Simulation summary

DFT (PBEsol) gives B1 magnesium selenide (-2% uniaxial deformation along [111]) an E_strain of 3.009 meV/atom and a uniaxial stress σ (positive in tension) of -2.102 GPa.

r²SCAN+D3(BJ) gives ordered In0.25Ga0.75Te0.75Se0.25 (#156) ((0001)-plane biaxial strain: +0.75%) an E_strain of 0.975 meV/atom and a direction-averaged in-plane stress σip (positive for tension) of 0.680 GPa.

r2SCAN meta-GGA predicts that InAlWO6 (P-31c) (+3% biaxial strain in the (0001) plane) has an E_strain of 23.31 meV/atom and a direction-averaged in-plane stress σip (positive for tension) of 11.06 GPa.

r²SCAN+rVV10 predicts that FeTaO4 (I-4m2) (-1.2% biaxial strain in the (001) plane) has an E_strain of 3.602 meV/atom and a direction-averaged in-plane stress σip (positive for tension) of -3.914 GPa.